{"compound": "MnCoGe", "space_group": "No. 194", "system": "(10-10) face, 13.9 Å thick layer", "method": "HSE06 hybrid DFT", "remark": "doubtful: it includes the strain energy of another functional's geometry", "surface formation energy [J m⁻²]": 1.43}
{"compound": "Ta3W2Mo3", "space_group": "No. 71", "system": "(010) face, 9.0 Å thick layer", "method": "DFT-LDA", "remark": "doubtful: it includes the strain energy of another functional's geometry", "surface formation energy [J m⁻²]": 3.43}
{"compound": "In2AsBi", "space_group": "I-42d", "system": "(110) surface, 9.2 Å film", "method": "PBEsol+D3", "remark": "doubtful: it includes the strain energy of another functional's geometry", "surface formation energy [J m⁻²]": 0.56}
{"compound": "ScZrRu2", "space_group": "No. 225", "system": "(110) face, 4.5 Å thick layer", "method": "DFT (PBEsol)", "surface formation energy [J m⁻²]": 2.19}
{"compound": "Hf2WIrO8", "space_group": "No. 35", "system": "(100) face, 10.2 Å thick layer", "method": "DFT-LDA", "remark": "doubtful: it includes the strain energy of another functional's geometry", "surface formation energy [J m⁻²]": 1.94}
{"compound": "Pt4CuGa", "space_group": "No. 12", "system": "(110) face, 10.8 Å thick layer", "method": "HSE06 hybrid DFT", "remark": "doubtful: it includes the strain energy of another functional's geometry", "surface formation energy [J m⁻²]": 1.73}
{"compound": "PbSnPo2", "space_group": "No. 166", "system": "(11-20) face, 4.6 Å thick layer", "method": "r2SCAN meta-GGA", "surface formation energy [J m⁻²]": 0.18}
{"compound": "ScTa2Ga4", "space_group": "No. 139", "system": "(101) face, 12.6 Å thick layer", "method": "MACE-MPA-0 (machine-learned potential)", "surface formation energy [J m⁻²]": 1.41}
{"compound": "Ta7V6", "space_group": "R-3m", "system": "(10-11) surface, 12.9 Å film", "method": "PET-MAD-S 1.6 (machine-learned potential)", "surface formation energy [J m⁻²]": 2.84}
{"compound": "Co2Sn3", "space_group": "P63/mmc", "system": "(0001) surface, 12.6 Å film", "method": "DFT (PBEsol)", "surface formation energy [J m⁻²]": 0.85}
{"compound": "Mg5ZnO6", "space_group": "P-4m2", "system": "(110) surface, 7.9 Å film", "method": "HSEsol", "remark": "doubtful: it includes the strain energy of another functional's geometry", "surface formation energy [J m⁻²]": 1.07}
{"compound": "Cu3Al4", "space_group": "No. 166", "system": "(11-20) face, 4.2 Å thick layer", "method": "EAM (force field)", "surface formation energy [J m⁻²]": 1.39}